First-principles data

one manganese atom on a suspended hexagonal BN single layer with a four-atom nanopore centred on a missing B site, its three neighbours also missing; rev-vdW-DF2 on r2SCAN+rVV10 geometries (remark: the same calculation in r2SCAN+rVV10 missed its lab check); binding energy at the most stable site, relative to the free atom (positive = bound) 1.66 eV; energy at the global minimum site vs. adatom on the pristine sheet -1.50 eV
perovskite SrHfO3 supercell of 8 formula units with 2 Hf replaced by Nb and 1 Sr removed, energetically preferred among sampled configurations, mechanically free, P1 structure; r2SCAN+rVV10 (remark: not checked against measurements); ⟨Sr–X⟩ bond length 2.710 Å; shortest Sr bond length 2.510 Å; effective CN of Sr atoms 9.1; maximum displacement of strontium atoms from their ideal sites 0.14 Å; ⟨Hf–X⟩ bond length 2.071 Å; shortest Hf bond length 2.025 Å
surface-hydroxylated m-HfO2(-111) (2.3 OH_t and 2.3 OH_br per nm²), N atom (bonded to 3 H, and to Hf of the surface; donating an H bond to O) of intact adsorbed NH3, θ = 0.76 nm⁻²; HSE06 ΔSCF on r2SCAN+rVV10 geometries (remark: its lab check passed, but had no case like this); N 1s XPS binding energy referred to the vacuum level of the surface before adsorption and calibrated to a single measured peak 405.12 eV
In/Ta co-substituted Pca2₁ Hf0.5Zr0.5O2 (In on 12.5% of cation sites, Ta on 12.5% of cation sites), zero stress, single Hf12Zr12In4Ta4O64 SQS, homogeneous polarization switching via the tetragonal phase; PBEsol (remark: the same calculation in r2SCAN+rVV10 missed its lab check; real films switch at far lower fields); E_c,int from the path's maximum slope, forward direction 12.7 MV/cm; backward intrinsic coercive field (maximum-slope estimate from the switching path) 12.2 MV/cm
Si(100)-(2×1), with one NH2 and one H on each dimer, and every NH2 on the same side of the row, inhibitor layer of aniline (bound by aniline → C6H6N* + H*, opening a bond of the surface), 1.18 nm² cell; r2SCAN+rVV10 (remark: this method missed its lab check on layers' densities and losses; this layer may not form); number of molecules per unit area at saturation (until sites run out or further molecules gain over 0.5 eV less than the first) 2.5 molecules per nm²
amorphous InGaZnO4 quenched at 270 K/ps, Zn atom (bonded to 3 O; to 4 O without the defect; 2.54 Å from the defect) at interstitial H (charge -1; as a hydroxyl; nearest metals Ga at 2.4 Å, In at 2.5 Å, Zn at 2.5 Å, In at 2.8 Å and In at 2.8 Å); LAK on r2SCAN geometries (remark: such values missed their lab check; a learned potential made the glass; metals trap two of the electrons, and in HSE06 such forms are almost never as stable as charge +1; includes a lasting rearrangement of the glass); ⁶⁷Zn quadrupole coupling constant (C_Q) 12.1 MHz
aqueous half-reaction [Cu(C3H4N2)2(H2O)4]²⁺ + e⁻ ⇌ [Cu(C3H4N2)2]⁺ + 4 H2O, ligand, in any protonation state: imidazole; PBE0-D3(BJ)/SMD//B3LYP-D4 with no outer waters and a literature proton hydration energy (remark: the same calculation in ωB97M-V/SMD missed its lab check; the method's mean absolute error on like measurements is 0.38 V); standard reduction potential E° versus the standard hydrogen electrode 0.80 V
third transition state in the aqueous cleavage of the Si-N bond of Si(CH3)(OH)2-NHSiH3 (a cluster model of SiCN) by F⁻, 3 further explicit waters, etchant at 1 mol/L, associative path; at this point: Si-N breaks and H transfer; ωB97M-V/SMD//B3LYP-D4; Si-N Wiberg bond order (bond to the leaving group) 0.21; partial charge on the central Si from IAO population analysis 1.83 e; leaving N atom charge (IAO) -0.98 e
formation of SiI3* and an adsorbed fluorine atom from SiFI3* on silicon-terminated C49-type TiSi2(021) (Miller indices for a < c < b); optB88-vdW//rev-vdW-DF2 (remark: not checked against measurements; the surface itself rearranges; an adsorbate has partly split); ΔE of reaction with adsorbates at infinite separation -0.87 eV
a Si dangling bond (backed by two Ge and one O) with As in place of the Si near the interface of HfO2/SiO2 on Si0.75Ge0.25(001) strained to Si, 0.4 Å into the Si0.75Ge0.25 from interface 4, the lower (001) face of Si0.75Ge0.25 against SiO2; HISS (remark: one site in one model; not checked against measurements); passivation reaction energy (negative if exothermic) exchanging atoms with grey As and Si (Fermi level at mid-gap of Si0.75Ge0.25) -0.12 eV
the transition state of the gas-phase oxidative addition Co(CH2CHCH2)(CO)2 + Si2H6 → Co(CH2CHCH2)(SiH3)2(CO)2, singlet path; ωB97X-D3(BJ); breaking Si–Si bond length 2.38 Å; Mayer bond order for the silicon–silicon bond being cleaved 0.86; Co-Si distance (shorter forming bond) 2.72 Å; Co-Si Mayer bond order (shorter forming bond) 0.20; Co-Si distance (longer forming bond) 2.84 Å; Co-Si Mayer bond order (longer forming bond) 0.18
α-cristobalite SiO2(101) with 4.9 Q³ silanols/nm², C atom (in C6H17HfN2O; bonded to 3 H and N; 3.9 Å above the adsorbate-free surface's top heavy atom) of the adsorbed product of the step O-Hf(NEtMe)3* + H2O → O-Hf(NEtMe)2(OH)* + HNEtMe (earlier: Hf(NEtMe)4 binds at O-H and loses NEtMe as HNEtMe), θ = 0.61 nm⁻²; r2SCAN ΔSCF on r2SCAN+rVV10 geometries (remark: not checked against measurements; the product may have lower forms); carbon 1s core-level shift (CLS) from the C site with 3 H and one N as nearest neighbours in an isolated Hf(NEtMe)4 molecule -0.11 eV; C 1s initial-state shift vs. C bonded to 3 H and N in TEMAHf vapor 0.22 eV; ΔBE_final-state(C 1s) relative to C bonded to 3 H and N in TEMAHf(g) -0.33 eV
clean Mo(110) surface, C atom (bonded to 3 H and N, and to Mo of the surface) of intact adsorbed Ta(NMe2)5, θ = 0.89 nm⁻²; r2SCAN ΔSCF on r2SCAN+rVV10 geometries (remark: not checked against measurements; partly dissociated, with a bond stretched by over 18%; at best metastable, as a reacted form is lower); ΔBE(C 1s) vs. C bonded to 3 H and N in Ta(NMe2)5(g), after adding the work function Φ of the adsorbate-free surface -0.60 eV; initial-state part of the C 1s shift (relative to C bonded to 3 H and N in gaseous Ta(NMe2)5, after adding the adsorbate-free surface's work function) 2.16 eV; final-state (screening) part of the C 1s shift (relative to C bonded to 3 H and N in gaseous Ta(NMe2)5, after adding the adsorbate-free surface's work function) -2.76 eV
gaseous Co(CO)(NO)(PF3)⁻, doublet, anion of: carbonyl(nitrosyl)(trifluorophosphine)cobalt; ωB97X-D3(BJ); Hirshfeld charge of the cobalt atom -0.18 e; Hirshfeld charge of the carbonyl ligand -0.24 e; Hirshfeld charge on the nitrosyl ligand -0.35 e; PF3 ligand charge (Hirshfeld) -0.23 e; spin population (Hirshfeld) of the cobalt atom -0.67; Hirshfeld spin population on the carbonyl ligand 0.23
c-indium(III) oxide, nickel interstitial defect; G0W0 from r2SCAN + r2SCAN relaxation energies (remark: a lower state may be missing; less sure for a partly filled d or f shell; a charge may not be stable; an unsure finite-size correction; the carriers may be the host's own; the host's gap may be too narrow; not converged with the cell's size; not checked against measurements); charge-state transition level (+4/+3) referenced to the VBM 0.18 eV
an O vacancy with added H near the interface of SiO2 on the polar faces of GaN, 0.7 Å into the amorphous SiO2 from interface 1, the Ga face, (0001), of GaN against SiO2; HISS (remark: one site in one model; the passivant doesn't stay bonded at the defect; the same calculation in HSE06 missed its lab check); energy of the +3/+1 transition level relative to the valence-band edge of GaN 1.44 eV
clean Ru(0001) surface, bis(tert-butylimido)bis(dimethylamido)molybdenum adsorbed, 1.57 nm² supercell; transition-state theory on r2SCAN+rVV10; molecular desorption activation energy from the local Arrhenius slope at 250 °C 4.21 eV; log10 of the pre-exponential factor for molecular desorption in s⁻¹ at 250 °C 23.9; base-10 logarithm of the rate constant for desorption of the intact molecule in s⁻¹ at 150 °C -26.3; base-10 logarithm of the rate constant for desorption of the intact molecule in s⁻¹ at 250 °C -16.7; base-10 logarithm of the rate constant for desorption of the intact molecule in s⁻¹ at 350 °C -10.2; base-10 logarithm of the rate constant for desorption of the intact molecule in s⁻¹ at 450 °C -5.5
the aqueous half-reaction [VOCl2(H2O)3] + H⁺ + e⁻ ⇌ [VCl2(OH)(H2O)3]; ωB97M-V/C-PCM//B3LYP-D4 with no outer waters (remark: the same calculation in ωB97M-V/SMD missed its lab check); standard reduction potential E° versus the standard hydrogen electrode 0.52 V
Ir(111)-(2×2)-O (θ = 1/4, fcc sites), surface Ir atom (bonded to 9 Ir, and to F of the adsorbate; 1.2 Å below the adsorbate-free surface's top heavy atom) beside adsorbed atomic F, θ = 0.98 nm⁻²; PBEsol ΔSCF on r2SCAN+rVV10 geometries (remark: its lab check passed, but had no case like this); Ir 4f7/2 core-level binding energy relative to E_F (calibrated against one experimental peak) 60.83 eV; ΔBE(Ir 4f7/2) vs. the substrate peak 0.02 eV
Si-doped wurtzite Al0.67Sc0.33N with Si on 12.5% of cation sites and charge-compensating vacancies on 4.17% of cation sites, fully relaxed, single Al24Sc16Si6N48 SQS, single domain; HSE06 (remark: not checked against measurements); second-order elastic constant C11 290 GPa; second-order elastic constant C12 135 GPa; second-order elastic constant C13 116 GPa; second-order elastic constant C33 222 GPa; second-order elastic constant C44 95 GPa
amorphous Si3N4 surface with 4.3 NH2 nm⁻² and 4.3 NH nm⁻², reaction N-H* + Ru(EtCp)2 → N-Ru(EtCp)* + EtCpH (Ru(EtCp)2 = bis(ethylcyclopentadienyl)ruthenium) at a full inhibitor layer of dichlorodimethylsilane (bound by SiMe2Cl2 + H* → SiC2H6Cl* + HCl; 2.6 per nm²), 1.16 nm² supercell; optB88-vdW//r2SCAN+rVV10 (remark: not checked against measurements; a higher saddle may lie on the way; an unconfirmed saddle; its edge-sharing tetrahedra may be unusually reactive; one patch of a glass that a learned potential made; the slab has a lower form); transition-state level, with the zero of energy at the separated reactants 3.01 eV; ΔE‡ (from the adsorbed state) 4.11 eV; shift of the transition-state energy by the inhibitor, inhibited less uninhibited surface, each at its best site 1.72 eV
normal Ga-O bond near the interface of a-Al2O3 on a-InGa3Zn2O8, 1.3 Å into the amorphous Al2O3 from interface 1, total charge 0, reaction: among the atoms of Ga-O + H2, a step that breaks H-H and forms O-H and Al-H; r2SCAN+rVV10 (remark: one path at one site in one model; not checked against measurements); total-energy change from initial to final state 0.92 eV
bare TiN(100) versus amorphous SiO2 with 4.1 OH per nm², initial uptake of (1-ethyl-1,4-cyclohexadiene)(ethylbenzene)ruthenium after the inhibitor bis(dimethylamino)dimethylsilane (100 Pa; a full layer wherever it stays), precursor at 10 Pa; transition-state theory on optB88-vdW//r2SCAN+rVV10 (no better than guessing on published processes) (remark: r2SCAN+rVV10 missed its lab check on sticking probabilities; first steps on ideal surfaces, not a film's selectivity; one patch of a glass that a learned potential made; the reference surface relaxed to a lower form; the slab has a lower form; this approach missed its lab check on selectivity; uptake on SiO2 is rough; uptake on TiN(100) is rough); log₁₀ of the uptake-rate ratio of TiN(100) to SiO2 at 150 °C 1.8; log₁₀ of the uptake-rate ratio of TiN(100) to SiO2 at 250 °C 1.6; log₁₀ of the uptake-rate ratio of TiN(100) to SiO2 at 350 °C 15.1
HCl-treated Al2O3(0001) (alpha phase, bare before treatment, 5.1 molecules adsorbed per nm²), 1.37 nm² surface cell; rev-vdW-DF2//r2SCAN+rVV10; shift of the vacuum level from the unmodified surface, relative to the potential deep in the slab 2.37 eV